- gas-phase protonolysis TS for Ta(CH<sub>3</sub>O)<sub>3</sub>(NH<sub>2</sub>)<sub>2</sub> + NH<sub>3</sub> → Ta(CH<sub>3</sub>O)<sub>2</sub>(NH<sub>2</sub>)<sub>3</sub> + CH<sub>3</sub>OH, singlet reaction channel: ωB97X-D3(BJ) interatomic distance R(H-O) of the incipient bond 1.14 Å, Mayer bond order of the incipient H···O bond 0.56
- amorphous InGaZnO4 with 6.9 OH per nm², band of the Ga-O stretch of OH bonded to Ga (one mode per cell) at the reacting site before the step O-H* + O-SiH3* → (O)2SiH2* + H2 (earlier: SiH3(NiPr2) binds at O-H and loses NiPr2 as HNiPr2), 1.2 nm² cell: rev-vdW-DF2 (remark: such values missed their lab check in r2SCAN+rVV10; one small patch, and a learned potential made the glass) harmonic frequency 587 cm⁻¹
- Ti-site co-substituted CaTiO<sub>3</sub> perovskite (1 Zn + 2 Ta, 8-f.u. cell), most favorable arrangement found, cell and ions relaxed, space group P1, referred to pseudo-cubic axes a ≤ b ≤ c: r2SCAN+rVV10 (remark: this method missed its lab check; the cell is polar, so this may be a frozen ferroelectric's response) frequency of the a-polarised soft phonon 79 cm⁻¹, soft-mode frequency (E ∥ b) 74 cm⁻¹, polar soft-mode frequency ω<sub>SM</sub> along c 133 cm⁻¹, fraction of the a-axis ionic permittivity due to the soft mode 0.22, proportion of the ionic dielectric response along b arising from the soft phonon 0.57, fractional soft-mode contribution to ε<sub>ion</sub> along c 0.09
- cyclo-CH<sub>2</sub>CH<sub>2</sub>CH<sub>2</sub>CHCH adsorption structure on Ir(100): rev-vdW-DF2 minimum adsorbate–surface C–Ir distance 2.13 Å, longest C-C bond length in the adsorbate 1.53 Å, C–H bond length in the adsorbate 1.14 Å